Computed values

Crystal	Space group	Theory	Remark	Result
Zn4Te3Se	P-43m	SevenNet-0 (machine-learned potential)	-	Hill-averaged shear modulus GH 15.04 GPa; aggregate Young's modulus Y (VRH) 40.50 GPa; highest Γ-point phonon frequency of the simulation cell 162.8 cm⁻¹; ΔE_mix vs. F4̄3m ZnTe and F4̄3m ZnSe 15.20 meV per atom
Cd4TeSe3	P-43m	PET-OMAD-S (machine-learned potential)	-	Hill-averaged shear modulus GH 14.20 GPa; aggregate Young's modulus Y (VRH) 38.74 GPa; ΔE_mix vs. F4̄3m CdTe and F4̄3m CdSe 10.82 meV per atom; isotropic Poisson ratio (VRH) 0.364; vL (polycrystal) 3.412 km s⁻¹; transverse sound velocity vt of the polycrystalline aggregate 1.577 km s⁻¹
trirutile MgBi₂O₆	-	r2SCAN	doubtful: the smearing may have much effect on the result	Hill-averaged shear modulus GH 59.79 GPa; aggregate Young's modulus Y (VRH) 157.2 GPa; elastic constant C11 161.7 GPa; elastic constant C12 133.1 GPa
monoclinic Fe₂Co₅	C2/m, No. 12	MACE-MPA-0 (machine-learned potential)	-	Hill-averaged shear modulus GH 53.48 GPa; aggregate Young's modulus Y (VRH) 144.1 GPa; isotropic Poisson ratio (VRH) 0.347; vL (polycrystal) 5.189 km s⁻¹; transverse sound velocity vt of the polycrystalline aggregate 2.509 km s⁻¹; Debye temperature derived from elastic moduli 373.6 K
monoclinic In₄Ga₂Al₂Sb₃As₅	Pm, No. 6	PET-OMAD-S (machine-learned potential)	-	Hill-averaged shear modulus GH 23.39 GPa; aggregate Young's modulus Y (VRH) 60.95 GPa; highest Γ-point phonon frequency of the simulation cell 344.4 cm⁻¹; ΔE_mix vs. R3m In₂GaAlAs₄ and R3m In₂GaAlSb₄ 26.69 meV per atom
orthorhombic Hg₈SeSTe₆	Amm2, No. 38	Stillinger-Weber (force field)	-	Hill-averaged shear modulus GH 15.66 GPa; aggregate Young's modulus Y (VRH) 42.19 GPa; highest Γ-point phonon frequency of the simulation cell 321.6 cm⁻¹; ΔE_mix vs. I4̄2m Hg₄STe₃ and I4̄2m Hg₄SeTe₃ 0.587 meV per atom; isotropic Poisson ratio (VRH) 0.347; vL (polycrystal) 2.871 km s⁻¹
monoclinic InBiSb₂Se₂Te₄	Pm, No. 6	PET-MAD-S 1.6+D3(BJ) (machine-learned potential)	-	Hill-averaged shear modulus GH 15.90 GPa; aggregate Young's modulus Y (VRH) 40.64 GPa; highest Γ-point phonon frequency of the simulation cell 183.1 cm⁻¹; ΔE_mix vs. Pm BiSbSeTe₂ and Pm InSbSeTe₂ 4.529 meV per atom; isotropic Poisson ratio (VRH) 0.278; vL (polycrystal) 2.793 km s⁻¹
monoclinic InGaAl₂O₆	Cm, No. 8	MACE-MPA-0+D3(BJ) (machine-learned potential)	-	Hill-averaged shear modulus GH 71.74 GPa; aggregate Young's modulus Y (VRH) 186.6 GPa; isotropic Poisson ratio (VRH) 0.301; vL (polycrystal) 7.043 km s⁻¹; transverse sound velocity vt of the polycrystalline aggregate 3.760 km s⁻¹; Debye temperature derived from elastic moduli 563.2 K
tetragonal Hf₂GeSiO₈	I4̄, No. 82	PBEsol	-	Hill-averaged shear modulus GH 100.7 GPa; aggregate Young's modulus Y (VRH) 265.1 GPa; elastic constant C11 431.1 GPa; elastic constant C12 193.6 GPa; elastic constant C13 148.7 GPa; elastic constant C33 345.7 GPa
ScIn3N4	Pm-3m	r2SCAN	-	Hill-averaged shear modulus GH 114.7 GPa; aggregate Young's modulus Y (VRH) 286.9 GPa; ΔE_mix vs. Fm3̄m ScN and Fm3̄m InN 47.70 meV per atom; isotropic Poisson ratio (VRH) 0.251; vL (polycrystal) 6.784 km s⁻¹; transverse sound velocity vt of the polycrystalline aggregate 3.914 km s⁻¹
hexagonal LaY	P6̄m2, No. 187	SevenNet-l3i5 (machine-learned potential)	-	Hill-averaged shear modulus GH 10.32 GPa; aggregate Young's modulus Y (VRH) 27.97 GPa; elastic constant C11 43.98 GPa; elastic constant C12 21.67 GPa; elastic constant C13 26.70 GPa; elastic constant C33 54.92 GPa
monoclinic In₆Te₅S	Cm, No. 8	SevenNet-l3i5+D3(BJ) (machine-learned potential)	-	Hill-averaged shear modulus GH 10.98 GPa; aggregate Young's modulus Y (VRH) 28.69 GPa; highest Γ-point phonon frequency of the simulation cell 218.5 cm⁻¹; isotropic Poisson ratio (VRH) 0.307
orthorhombic HfSnS₄	Imma, No. 74	PET-OMAD-S (machine-learned potential)	-	Hill-averaged shear modulus GH 28.76 GPa; aggregate Young's modulus Y (VRH) 70.63 GPa; isotropic Poisson ratio (VRH) 0.228; vL (polycrystal) 3.964 km s⁻¹; transverse sound velocity vt of the polycrystalline aggregate 2.353 km s⁻¹; Debye temperature derived from elastic moduli 274.1 K
orthorhombic HgZn₂S₂Se	Imm2, No. 44	PET-OMAD-S (machine-learned potential)	-	Hill-averaged shear modulus GH 25.37 GPa; aggregate Young's modulus Y (VRH) 67.39 GPa
cubic CdCuAl₄O₈	F4̄3m, No. 216	SevenNet-0 (machine-learned potential)	-	Hill-averaged shear modulus GH 53.35 GPa; aggregate Young's modulus Y (VRH) 145.6 GPa; highest Γ-point phonon frequency of the simulation cell 803.7 cm⁻¹; ΔE_mix vs. I41/amd CuAl₂O₄ and I41/amd CdAl₂O₄ 13.15 meV per atom; isotropic Poisson ratio (VRH) 0.365; vL (polycrystal) 7.285 km s⁻¹
VCrSe2	P-3m1	SevenNet-0 (machine-learned potential)	not the ground state	Hill-averaged shear modulus GH 31.68 GPa; aggregate Young's modulus Y (VRH) 73.45 GPa; elastic constant C11 62.98 GPa; elastic constant C12 19.15 GPa; elastic constant C13 18.16 GPa; elastic constant C33 89.66 GPa